Ba₇Bi(BO₃)₆ (space group R3̄, No. 148) by DFT-r2SCAN => second-order elastic constant C15 4.4 GPa
Pd₄In₃Ga₄ (space group Immm, No. 71) by DFT-r2SCAN => imaginary part of the interband dielectric function at 3 eV 11, imaginary part of the interband dielectric function at 5 eV 6.6
ScNi₂In₂ (space group P4/nmm, No. 129) by DFT-r2SCAN => unscreened Drude plasma energy 3.92 eV, smallest principal Drude plasma energy ħω_p 2.12 eV, ħω of the lowest plasmon 12.65 eV, plasmonic figure of merit −ε′/ε″ at 633 nm 0.12, solar absorptance αs (opaque) 39 %, luminous transmittance T_lum for a 10 nm thin film 26 %
Ca₄FeN₄ (space group Ibca, No. 73) by DFT-r2SCAN => E_f -0.92 eV atom⁻¹
Sn₃Sb₂Se₆ (space group P3̄, No. 147) by r2SCAN+rVV10 => onset of interband transitions 0.64 eV, solar absorptance αs (opaque) 57 %, luminous transmittance T_lum for a 10 nm thin film 29 %, spectral extent of optical hyperbolicity 0.00 eV, average interband ε₂ between 800 and 2500 nm 3.6
C12H22Si2 (space group P21/c) by r2SCAN + spin-orbit coupling => hole-band spin splitting 0.00 meV, VB spin-splitting coefficient α 0.00 eV Å, CB spin splitting 0.00 meV, spin-splitting parameter α of the conduction band 0.00 eV Å
La₃IrPt₂Sn₃ (space group P6̄2m, No. 189) by DFT-r2SCAN => orbital-resolved DOS at EF for La 5d (eV⁻¹ per La atom) 0.35, orbital-resolved DOS at EF for La 4f (eV⁻¹ per La atom) 0.052, orbital-resolved DOS at EF for Ir 5d (eV⁻¹ per Ir atom) 0.20, orbital-resolved DOS at EF for Pt 5d (eV⁻¹ per Pt atom) 0.13, orbital-resolved DOS at EF for Sn 5s (eV⁻¹ per Sn atom) 0.009, orbital-resolved DOS at EF for Sn 5p (eV⁻¹ per Sn atom) 0.25
YAu₆Zn₆ (space group Immm, No. 71) by DFT-r2SCAN => electron occupation of the 4d subshell per yttrium atom 2.4, EF-referenced center of mass of the occupied Y 4d partial DOS -3.18 eV, electron occupation of the 5d subshell per gold atom 9.7, EF-referenced center of mass of the occupied Au 5d partial DOS -4.92 eV, electron occupation of the 3d subshell per zinc atom 10, EF-referenced center of mass of the occupied Zn 3d partial DOS -7.85 eV
AcFeN₂ (space group P3₁21, No. 152) by DFT-HSE06 => calculated min. direct gap 2.58 eV, calculated Eg^SOC 2.34 eV
C₄H₆AgN₃ (space group Pna2₁, No. 33) by r2SCAN+rVV10 => calculated min. direct gap 3.78 eV
TlPuF₄ (space group P4/mmm, No. 123) by r2SCAN shifted to the HSE06 gap => optical absorption edge at 1 μm⁻¹ (direct transitions only) 3.35 eV, calculated absorption edge offset above Eg 0.62 eV, optical absorption edge at 10 μm⁻¹ (direct transitions only) 6.17 eV, direct absorption coefficient at 589 nm 0.00 per μm, η_max of an ideal 0.5 μm thick solar cell (direct transitions only) 2.2 %
Ag₅BiSe₄ (space group C2/m, No. 12) by DFT-r2SCAN => mean Bader charge on silver atoms 0.31 e, mean Bader charge on bismuth atoms 1.14 e, mean Bader charge on selenium atoms -0.67 e